Computed values

With r2SCAN+U shifted to the HSE06 gap, we obtain for Li3NiAl2O6 in P-1 a calculated energy difference ΔE (absorption onset minus band gap) of 0.19 eV, a lowest photon energy with direct absorption coefficient α_dir ≥ 10 μm⁻¹ of 3.79 eV, a direct optical absorption coefficient α at λ = 589 nm of 0.00 per μm and an ideal solar conversion efficiency of a 0.5 micron thick PV cell without phonon-assisted absorption of 6.5 %.

Calculations on RhSi3P3 in P21 with r2SCAN shifted to the HSE06 gap yield a calculated energy difference ΔE (absorption onset minus band gap) of 0.31 eV, a lowest photon energy with direct absorption coefficient α_dir ≥ 10 μm⁻¹ of 2.29 eV, a direct optical absorption coefficient α at λ = 589 nm of 1.2 per μm and an ideal solar conversion efficiency of a 0.5 micron thick PV cell without phonon-assisted absorption of 17.4 %.

Calculations on Ca8Sb4H2O in I4/mmm with r2SCAN shifted to the HSE06 gap yield a calculated energy difference ΔE (absorption onset minus band gap) of 0.46 eV, a lowest photon energy with direct absorption coefficient α_dir ≥ 10 μm⁻¹ of 2.47 eV, a direct optical absorption coefficient α at λ = 589 nm of 4.7 per μm and an ideal solar conversion efficiency of a 0.5 micron thick PV cell without phonon-assisted absorption of 18.8 %.

With r2SCAN shifted to the HSE06 gap, we obtain for gold oxychloride in R-3 a calculated energy difference ΔE (absorption onset minus band gap) of 0.13 eV, a lowest photon energy with direct absorption coefficient α_dir ≥ 10 μm⁻¹ of 2.93 eV, a direct optical absorption coefficient α at λ = 589 nm of 0.00 per μm and an ideal solar conversion efficiency of a 0.5 micron thick PV cell without phonon-assisted absorption of 11.7 %.

With r2SCAN+rVV10 shifted to the HSE06 gap, we obtain for K3Pm2DyTe6 in C2/m (remark: 4f levels left out) a calculated energy difference ΔE (absorption onset minus band gap) of 0.87 eV, a lowest photon energy with direct absorption coefficient α_dir ≥ 10 μm⁻¹ of 2.84 eV, a direct optical absorption coefficient α at λ = 589 nm of 0.00 per μm and an ideal solar conversion efficiency of a 0.5 micron thick PV cell without phonon-assisted absorption of 5.3 %.

With r2SCAN shifted to the HSE06 gap, we obtain for Ag2TaV2S6 in P-1 a calculated energy difference ΔE (absorption onset minus band gap) of 0.18 eV, a lowest photon energy with direct absorption coefficient α_dir ≥ 10 μm⁻¹ of 1.42 eV, a direct optical absorption coefficient α at λ = 589 nm of 42 per μm and an ideal solar conversion efficiency of a 0.5 micron thick PV cell without phonon-assisted absorption of 27.4 %.

With r2SCAN+rVV10 shifted to the HSE06 gap, we obtain for C8H4N4S2 in P21/c a calculated energy difference ΔE (absorption onset minus band gap) of 0.23 eV, a lowest photon energy with direct absorption coefficient α_dir ≥ 10 μm⁻¹ of 3.23 eV, a direct optical absorption coefficient α at λ = 589 nm of 0.00 per μm and an ideal solar conversion efficiency of a 0.5 micron thick PV cell without phonon-assisted absorption of 5.6 %.

With r2SCAN+rVV10 shifted to the HSE06 gap, we obtain for defect chalcopyrite HgGa2Se4 in I-4 a calculated energy difference ΔE (absorption onset minus band gap) of 0.04 eV, a lowest photon energy with direct absorption coefficient α_dir ≥ 10 μm⁻¹ of 2.94 eV, a direct optical absorption coefficient α at λ = 589 nm of 2.4 per μm and an ideal solar conversion efficiency of a 0.5 micron thick PV cell without phonon-assisted absorption of 23.0 %.